DFT results

Q: What does r²SCAN give for CaPt3S4 [Pm-3n, cubic]?
A: The G-modulus is 43 GPa and the tensile modulus is 116 GPa.

Task: estimate the r2SCAN+rVV10 result for CuMg2Se6 [P2_1/c, monoclinic].
Answer: G-modulus 27 GPa and tensile modulus 69 GPa

Task: estimate the r²SCAN result for TbMo5ReSe2S6 [P1].
Answer: G-modulus 41.1 GPa and tensile modulus 106 GPa

Task: estimate the r²SCAN result for Rh2P [Fm-3m].
Answer: G-modulus 93 GPa and tensile modulus 248 GPa

Q: What does r²SCAN give for YScTe2 [P-3m1, trigonal]?
A: The G-modulus is 35 GPa and the tensile modulus is 89 GPa.

Task: estimate the r²SCAN result for Mg2AuGa8 [P4/mmm, tetragonal].
Answer: G-modulus 6 GPa and tensile modulus 18 GPa

Task: estimate the r2SCAN+rVV10 result for Be2SiC2 [P-4m2, tetragonal].
Answer: G-modulus 232 GPa and tensile modulus 515 GPa

Q: What does r2SCAN+U give for Ag4PbNiO6 [P312]?
A: The G-modulus is 27 GPa and the tensile modulus is 77 GPa.